C₄H₆ClCuN₁₀ (space group P2/c)
functional: r2SCAN+rVV10
remark: has imaginary modes; without LO-TO splitting
highest Γ-point phonon frequency: 3172 cm-1

Y6MoO12 (space group R-3)
functional: DFT (r2SCAN)
average total dielectric constant (electronic + ionic): 26.7
average polar optical phonon energy ħω_po: 69 meV
average phonon energy: 42 meV

tetragonal perovskite strontium stannate, negative charge carriers (e⁻)
functional: r2SCAN + spin-orbit coupling
peak τ-scaled power factor σS²/τ at 300 K: 2.3 ×10¹⁰ W/(m K² s)
peak τ-scaled power factor σS²/τ at 600 K: 6.4 ×10¹⁰ W/(m K² s)
peak τ-scaled power factor σS²/τ at 900 K: 12 ×10¹⁰ W/(m K² s)

TbMoB4 (space group Pbam)
functional: DFT (r2SCAN)
single-axis rms displacement u_rms (Tb, 0 K): 0.028 Å
single-axis rms displacement u_rms (Mo, 0 K): 0.028 Å
single-axis rms displacement u_rms (B, 0 K): 0.053 Å